Simulation summary

CeNa₂Cs₂Se₄ (C2/m) by r2SCAN+rVV10 => effective electron mass in the b direction 23 mₑ
K2PbAs2O7 (R32) by r²SCAN => in-plane electron effective mass m*ab 0.58 mₑ, conduction-band effective mass along c 0.45 mₑ
Sc₄O₄S₃ (Amm2) by r²SCAN => electron effective mass me* along the a direction 0.14 mₑ, effective electron mass in the b direction 2.1 mₑ, conduction-band effective mass along c 42 mₑ
MgI2·2H2O (C2/m) by r2SCAN+rVV10 => effective electron mass at 22° to the [101] direction 0.28 mₑ, effective electron mass in the b direction 0.32 mₑ, effective electron mass at 15° to the [10−1] direction 0.34 mₑ
Rb₄H₄Te₂O₁₀·10H₂O (P-1) by r²SCAN => electron effective mass me* along the a direction 0.65 mₑ, effective electron mass at 13° to the [011] direction 1.0 mₑ, effective electron mass at 14° to the [01−1] direction 1.1 mₑ
MgAl2S4 (R-3m) by r2SCAN+rVV10 => in-plane electron effective mass m*ab 0.36 mₑ, conduction-band effective mass along c 1.7 mₑ
C2H6N2O2 (P21/c) by r2SCAN+rVV10 => effective electron mass at 12° to the [101] direction 2.1 mₑ, effective electron mass at 8° to the [10−1] direction 2.2 mₑ, effective electron mass in the b direction 4.1 mₑ
InCaRbCl₄ (I4mm) by r2SCAN+rVV10 => in-plane electron effective mass m*ab 0.64 mₑ
CuSb₂Xe₂F₁₆ (P2₁/c) by r2SCAN+rVV10 => effective electron mass at 7° to the [101] direction 43 mₑ
HfScCuS₄ (Imma) by r²SCAN => effective electron mass in the b direction 0.19 mₑ, conduction-band effective mass along c 0.23 mₑ, electron effective mass me* along the a direction 0.27 mₑ
SrBi2S4 (Pnma) by r2SCAN+rVV10 => effective electron mass in the b direction 0.37 mₑ, conduction-band effective mass along c 0.91 mₑ, electron effective mass me* along the a direction 6.1 mₑ
YAs₃S₆ (P2₁/m) by r2SCAN+rVV10 => effective electron mass in the b direction 0.18 mₑ, electron m* at 17° relative to the a–b plane normal 1.4 mₑ, electron effective mass along a direction 17° from [100] 5.8 mₑ
Ta₆BaO₁₆ (Amm2) by r²SCAN => electron effective mass me* along the a direction 0.37 mₑ, effective electron mass in the b direction 0.91 mₑ, conduction-band effective mass along c 3.5 mₑ
RbAsSeO₆ (P312) by r²SCAN => in-plane electron effective mass m*ab 0.55 mₑ, conduction-band effective mass along c 1.1 mₑ
Li2Ni3GaO8 (C2/m) by r2SCAN+U => effective mass of electrons at an angle of 13° to the normal of the (100) plane 0.88 mₑ, effective electron mass in the b direction 0.99 mₑ, electron effective mass in a direction tilted 13 degrees from the c axis 1.0 mₑ
ordered InBr₀.₆Cl₀.₄ (C2/m) by r2SCAN+rVV10 => effective electron mass at 5° to the [10−1] direction 0.18 mₑ, electron mass transverse to that direction 0.20 mₑ
RuPdF₆ (R-3) by r²SCAN => in-plane electron effective mass m*ab 6.2 mₑ, conduction-band effective mass along c 12 mₑ
BiPb₂Rb₂Sb (P3m1) by r2SCAN+rVV10 => in-plane electron effective mass m*ab 0.26 mₑ, conduction-band effective mass along c 1.9 mₑ
PbBa₃Cl₈ (I4/mmm) by r2SCAN+rVV10 => in-plane electron effective mass m*ab 0.74 mₑ, conduction-band effective mass along c 45 mₑ
KH₃Se₂O₈ (P2₁/c) by r²SCAN => effective electron mass at 6° to the [101] direction 0.71 mₑ, effective electron mass in the b direction 0.75 mₑ, effective electron mass at 12° to the [10−1] direction 0.78 mₑ
AlCsTe₃ (P2₁/c) by r2SCAN+rVV10 => effective electron mass in the b direction 1.6 mₑ, effective mass of electrons at an angle of 19° to the normal of the (100) plane 1.7 mₑ, electron effective mass in a direction tilted 19 degrees from the c axis 4.9 mₑ
CoRb₂Se₂ (Ibam) by r2SCAN+rVV10 => conduction-band effective mass along c 4.1 mₑ
C10H11N3O3 (Cc) by r2SCAN+rVV10 => effective electron mass in the b direction 0.97 mₑ, electron effective mass me* along the a direction 6.4 mₑ
Sn₂PuTlCl₈ (P-1) by r2SCAN+rVV10 => electron effective mass along [1−10] 4.9 mₑ, effective electron mass at 8° to the [110] direction 45 mₑ
GaPtFeO₆ (P-31c) by r2SCAN+U => in-plane electron effective mass m*ab 1.8 mₑ, conduction-band effective mass along c 8.1 mₑ
VAuCs₂S₄ (Fddd) by r2SCAN+rVV10 => conduction-band effective mass along c 3.2 mₑ, electron effective mass me* along the a direction 4.2 mₑ, effective electron mass in the b direction 4.6 mₑ
Mg(H₂PO₄)₂·2H₂O (P2₁/c) by r2SCAN+rVV10 => effective electron mass at 15° to the [10−1] direction 0.49 mₑ, electron mass transverse to that direction 0.51 mₑ
Li2NpHfO6 (P21/c) by r²SCAN => effective electron mass in the b direction 4.7 mₑ, electron m* at 12° relative to the a–b plane normal 5.0 mₑ, electron effective mass along a direction 12° from [100] 5.5 mₑ
high-pressure hexagonal lithium carbonate by r²SCAN => in-plane electron effective mass m*ab 1.8 mₑ, conduction-band effective mass along c 0.99 mₑ
CoAgS₂ (R-3m) by r²SCAN => in-plane electron effective mass m*ab 0.49 mₑ, conduction-band effective mass along c 0.39 mₑ
BeLiRbBr₄ (P2₁/m) by r2SCAN+rVV10 => electron effective mass along a direction 12° from [100] 0.36 mₑ, electron mass transverse to that direction 0.35 mₑ
ZrMn₂S₄ (P4₁22) by r²SCAN => in-plane electron effective mass m*ab 0.43 mₑ, conduction-band effective mass along c 0.39 mₑ